First-principles data

Crystal  Symmetry  System  Theory  Remark  Result
NiS₂  P6₃mc, no. 186  ε_[112̄0] = -1.2%, uniaxial  HSE06+D3(BJ)  -  density of states within about 0.2 eV of the Fermi energy 0.201 states/eV per atom
V2Cu  Fmmm  +2.4% biaxial strain in the (001) plane, other dimensions held  optB88-vdW  doubtful: the k-mesh, or the interpolation on it, may be too coarse  density of states within about 0.2 eV of the Fermi energy 0.892 states/eV per atom
Ga₂Mn₂Sc₂C  C2/m, no. 12  -1.6% isotropic strain within the (001) plane  r²SCAN  -  density of states within about 0.2 eV of the Fermi energy 0.498 states/eV per atom; strain energy Es 6.781 meV/atom; average in-plane normal stress (+ tensile, − compressive) -4.751 GPa
CuCrTe2  R-3m  at 2 GPa  TM  -  density of states within about 0.2 eV of the Fermi energy 0.222 states/eV per atom; Fermi velocity averaged over the Fermi surface 2.803 10⁵ m/s; DOS spin polarization near EF 24.10 %; largest single-site spin moment (m_max) 2.952 μ_B
HfRuGe  P-6m2  on the lattice of NbRuGe  HSE06  -  density of states within about 0.2 eV of the Fermi energy 0.495 states/eV per atom; Fermi velocity averaged over the Fermi surface 5.652 10⁵ m/s; Hill shear modulus 77.48 GPa; isotropic Young's modulus in the Voigt–Reuss–Hill (VRH) scheme 211.8 GPa; elastic stiffness coefficient c11 428.2 GPa; elastic stiffness coefficient c12 261.9 GPa
PtRh₂Lu₃  P4/mmm, no. 123  -  PBEsol  doubtful  density of states within about 0.2 eV of the Fermi energy 0.418 states/eV per atom
Ba2RhPdSn4  Amm2  at 6 GPa  LDA  -  density of states within about 0.2 eV of the Fermi energy 0.424 states/eV per atom
Hf3NbCN2  Imm2  +0.5% uniaxial strain along [001]  r²SCAN  -  density of states within about 0.2 eV of the Fermi energy 0.399 states/eV per atom; strain energy Es 0.350 meV/atom; uniaxial stress (tension positive) 1.899 GPa
Ba2Cu2PSbF2  P4mm  -  LAK  -  density of states within about 0.2 eV of the Fermi energy 0.332 states/eV per atom
BiGa₂Sr₂  Cmmm, no. 65  +3% isotropic strain within the (001) plane  HSEsol+SOC  -  density of states within about 0.2 eV of the Fermi energy 0.466 states/eV per atom; strain energy Es 11.71 meV/atom; average in-plane normal stress (+ tensile, − compressive) 1.417 GPa
FeLaMg₂Ba  P4/mmm, no. 123  +2% biaxial (001) strain at constant perpendicular cell length  HSE06  -  density of states within about 0.2 eV of the Fermi energy 0.495 states/eV per atom
δ-Ni₂Al₃  -  under +3% shear between [11̄00] and [112̄0]  r²SCAN  -  density of states within about 0.2 eV of the Fermi energy 0.239 states/eV per atom; strain energy Es 3.373 meV/atom; stress in shear 2.717 GPa
TaC2  P6/mmm  on the lattice of TaB2  LDA  -  density of states within about 0.2 eV of the Fermi energy 0.468 states/eV per atom; Fermi velocity averaged over the Fermi surface 8.010 10⁵ m/s
Ni₅Pt₂Co  I4/mmm, no. 139  -  WC  -  density of states within about 0.2 eV of the Fermi energy 1.348 states/eV per atom; DOS spin polarization near EF -69.53 %; largest single-site spin moment (m_max) 1.879 μ_B
PbS  Pm-3m  at 3 GPa  r²SCAN  -  density of states within about 0.2 eV of the Fermi energy 0.255 states/eV per atom; Fermi velocity averaged over the Fermi surface 4.433 10⁵ m/s
Pt₃Co₂IrMo₂  Pmm2, no. 25  -  PBEsol  -  density of states within about 0.2 eV of the Fermi energy 1.045 states/eV per atom; DOS spin polarization near EF -10.83 %; Hill shear modulus 118.2 GPa; isotropic Young's modulus in the Voigt–Reuss–Hill (VRH) scheme 310.9 GPa; largest single-site spin moment (m_max) 1.555 μ_B; Poisson's ratio from the Hill-averaged bulk and shear moduli 0.315
TiTeSe2  Pm  +3.6% uniaxial strain along [100]  HSE06+D3(BJ)  doubtful: the average over energy may be far from the value at the Fermi level itself, and can even change the other way  density of states within about 0.2 eV of the Fermi energy 0.105 states/eV per atom
AlCuPt₂  Pmmm, no. 47  -  TM  -  density of states within about 0.2 eV of the Fermi energy 0.240 states/eV per atom; Fermi velocity averaged over the Fermi surface 8.375 10⁵ m/s; total energy with respect to the P4/mmm structure 17.21 meV/atom
h-Al₂Ti  -  at 4.5 gigapascals  PBEsol  -  density of states within about 0.2 eV of the Fermi energy 0.430 states/eV per atom
CrMo2Si2C5  P3m1  -  r²SCAN  -  density of states within about 0.2 eV of the Fermi energy 0.320 states/eV per atom
SnCu₇  Fm3̄m, no. 225  -  LDA  -  density of states within about 0.2 eV of the Fermi energy 0.300 states/eV per atom
ZnIrLaCa  Amm2, no. 38  ε_[001] = -0.75%, uniaxial  r²SCAN  -  density of states within about 0.2 eV of the Fermi energy 0.622 states/eV per atom; Fermi velocity averaged over the Fermi surface 3.739 10⁵ m/s; strain energy Es 0.202 meV/atom; uniaxial stress (tension positive) -0.437 GPa
CoRhCaP₂  I4̄m2, no. 119  -  HSE06  -  density of states within about 0.2 eV of the Fermi energy 0.309 states/eV per atom; DOS spin polarization near EF 18.33 %; largest single-site spin moment (m_max) 1.447 μ_B
Ni₂Co₃  P4/mmm, no. 123  -  PBEsol+SOC  -  density of states within about 0.2 eV of the Fermi energy 1.116 states/eV per atom; largest single-site spin moment (m_max) 1.674 μ_B; maximum absolute m_orb over all atomic sites 0.074 μ_B